r2SCAN on r2SCAN+rVV10 geometries predicts that a C atom (bonded to 2 H and 2 C; C-C 1.52 to 1.53 Å) of intact adsorbed BuOH on dried amorphous SiO2, with strained, exposed Si and 1.4 free OH per nm² (coverage 0.69 per nm²) (remark: one small patch, and a learned potential made the glass; the surface is metastable, as it has a lower form) has a C Bader charge (ground state) of 0.11 e, a final-state Bader charge of C, including the core-hole charge of -1.07 e and a Bader electrons gained by the adsorbate upon core-hole creation (overestimates the charge transfer) of 0.07.
r2SCAN on r2SCAN+rVV10 geometries gives a C atom (in C8H24N4Ta; bonded to 3 H and N; one of 7 alike) of reacted Ta(NMe2)5 (split into C8H24N4Ta (on Si and Ti) and C2H6N (on Ti)) on clean C54 TiSi₂(001) surface (coverage 0.64 × 10¹⁴ cm⁻²) (remark: the thin slab distorts; the surface is metastable, as it has a lower form; other products may be lower) a C Bader charge (ground state) of 0.35 e, a final-state Bader charge of C, including the core-hole charge of -0.77 e, a Bader electrons gained by the adsorbate upon core-hole creation (overestimates the charge transfer) of 0.57 and an initial-state ΔBE(C 1s) range across like atoms (max − min) of 0.66 eV.
r2SCAN meta-GGA predicts that the C–N complex (Cᵢ–Nᵢ) in 4H-SiC [P6₃mc] (4H structure, charge state +1, at the silicon site coordinated by 4 C at 1.89 to 1.90 Å and the carbon site coordinated by 4 Si at 1.88 to 1.90 Å) has a 2-atom average of the C net atomic charge (Bader) at 3.9 Å from the defect center of -2.73 e.
r2SCAN on r2SCAN+rVV10 geometries gives a C atom (in C2F3O2; bonded to 2 O and C) of the adsorbed product of the step OH* + CF3COOH → O2CCF3* + H2O on surface-hydroxylated m-HfO₂(-111) (2.3 OH_t and 2.3 OH_br per nm²) (coverage 0.76 × 10¹⁴ cm⁻²) (remark: the product may have lower forms; less sure, as electrons probably drifted into a level that the hole pulls down) a final-state Bader charge of C, including the core-hole charge of 0.58 e and a Bader electrons gained by the adsorbate upon core-hole creation (overestimates the charge transfer) of 0.32.
r2SCAN on r2SCAN+rVV10 geometries gives a C atom (in C5HF6O2; bonded to 3 F and C; one of 2 alike) of reacted hexafluoroacetylacetone (enol) (split into C5HF6O2 (on Zr) and H (on O)) on hydroxylated monoclinic ZrO₂(-111) surface (4.5 bridging OH/nm²) (coverage 0.75 × 10¹⁴ cm⁻²) (remark: other products may be lower) a C Bader charge (ground state) of 1.84 e, a final-state Bader charge of C, including the core-hole charge of 0.91 e, a Bader electrons gained by the adsorbate upon core-hole creation (overestimates the charge transfer) of 0.12 and an initial-state ΔBE(C 1s) range across like atoms (max − min) of 0.28 eV.
r2SCAN on r2SCAN+rVV10 geometries gives a C atom (in CO; bonded to O, and to 3 Mo of the surface) of reacted W(CO)6 (split into C5O5W (on Mo and O) and CO (on Mo)) on Mo(110), with half a layer of O in threefold hollows (2×1) (coverage 0.89 per nm²) (remark: other products may be lower) a C Bader charge (ground state) of 0.61 e, a final-state Bader charge of C, including the core-hole charge of -0.06 e and a Bader electrons gained by the adsorbate upon core-hole creation (overestimates the charge transfer) of 1.13.
r2SCAN on r2SCAN+rVV10 geometries predicts that a C atom (in C2H6N; bonded to 3 H and N; one of 4 alike) of reacted Sn(NMe2)4 (split into C4H12N2Sn (on W) and 2 × C2H6N (on W)) on W(110) (clean surface) (coverage 0.88 × 10¹⁴ cm⁻²) (remark: other products may be lower) has a C Bader charge (ground state) of 0.41 e, a final-state Bader charge of C, including the core-hole charge of -0.77 e, a Bader electrons gained by the adsorbate upon core-hole creation (overestimates the charge transfer) of 0.62 and an initial-state ΔBE(C 1s) range across like atoms (max − min) of 0.20 eV.
r2SCAN on r2SCAN+rVV10 geometries gives a C atom (bonded to 2 H, C and S) of intact adsorbed BuSH on Rh(111) (clean surface) (coverage 1.01 × 10¹⁴ cm⁻²) (remark: at best metastable, as a reacted form is lower) a C Bader charge (ground state) of -0.09 e, a final-state Bader charge of C, including the core-hole charge of -1.06 e and a Bader electrons gained by the adsorbate upon core-hole creation (overestimates the charge transfer) of 0.71.
r2SCAN on r2SCAN+rVV10 geometries predicts that a C atom (bonded to 3 H and O; one of 4 alike) of intact adsorbed Ti(OMe)4 on Si(100)-p(2×2) (clean, buckled dimers) (coverage 0.85 × 10¹⁴ cm⁻²) has a C Bader charge (ground state) of 0.53 e and an initial-state ΔBE(C 1s) range across like atoms (max − min) of 0.25 eV.
r2SCAN on r2SCAN+rVV10 geometries predicts that a C atom (bonded to 3 H and C; one of 2 alike) of gaseous methoxo(methyl)bis(methylcyclopentadienyl)hafnium (Hf(MeCp)2Me(OMe)) (isolated, in vacuum) has a C Bader charge (ground state) of 0.08 e, a final-state Bader charge of C, including the core-hole charge of -1.12 e and an initial-state ΔBE(C 1s) range across like atoms (max − min) of 0.09 eV.
r2SCAN on r2SCAN+rVV10 geometries gives a C atom (bonded to 3 H and C; one of 6 alike) of intact adsorbed SiH2(NHtBu)2 on bare α-Al2O3(0001) (coverage 0.73 per nm²) (remark: partly dissociated, with a bond stretched by over 18%; a bond of the surface opens) a C Bader charge (ground state) of -0.02 e, a final-state Bader charge of C, including the core-hole charge of -1.10 e, a Bader electrons gained by the adsorbate upon core-hole creation (overestimates the charge transfer) of 0.08 and an initial-state ΔBE(C 1s) range across like atoms (max − min) of 0.41 eV.
r2SCAN on r2SCAN+rVV10 geometries gives a C atom (in C4H10Ga; bonded to 3 H and C; one of 2 alike) of reacted GaEt3 (split into C4H10Ga (on Ru) and C2H5 (on Ru)) on O-precovered Ru(0001) (0.25 ML, hcp sites, 2×2) (coverage 0.99 × 10¹⁴ cm⁻²) (remark: other products may be lower) a C Bader charge (ground state) of -0.03 e, a final-state Bader charge of C, including the core-hole charge of -1.12 e and a Bader electrons gained by the adsorbate upon core-hole creation (overestimates the charge transfer) of 0.53.